DFT results

Ag₅NiSn₂ [Pmm2, orthorhombic] (under uniaxial strain of -1% in the [100] direction) was studied in PET-OMat-S (machine-learned potential), where its E_strain equals 0.359 meV per atom and its axial stress under uniaxial loading (tensile positive) equals -0.647 GPa.
Within PET-OMat-S (machine-learned potential), Ga₃Al₂P₃Sb₂ [R3m, rhombohedral] is found to have a polycrystalline shear modulus in the Voigt-Reuss-Hill approximation of 33.75 GPa, a VRH Young's modulus of 85.16 GPa, a c11 of 106.0 GPa, a c12 of 34.04 GPa, a c13 of 32.96 GPa and a c33 of 124.9 GPa.
Within PET-OMAD-S (machine-learned potential), Ag3In3Sn2 [Pmm2] (at 2 GPa) is found to have a volume per atom of 22 Å^3/atom.
BaSrTi₂O₆ [Fm3̄m, cubic] (under uniaxial strain of -3% in the [111] direction) was studied in DFT-PBEsol, where its volume per atom equals 12 Å^3/atom.
Si₆GeSn₅ [Cm, monoclinic] was studied in DFT-PBEsol, where its E_f equals 0.2 eV atom⁻¹.
SnSi₃CGe₃ [Cm, monoclinic] was studied in DFT-HSE06, where its computed direct gap E_g,dir equals 0.695 eV.
Within DFT (LDA), h-BN [P63/mmc] (-1.6% uniaxial strain along [11-20]) is found to have an E_strain of 6.344 meV per atom and an axial stress under uniaxial loading (tensile positive) of -14.40 GPa.
In₄TeSeS₂ [P3m1, trigonal] ((0001) in-plane biaxial strain of +2%) was studied in PBE+D3(BJ), where its volume per atom equals 30 Å^3/atom.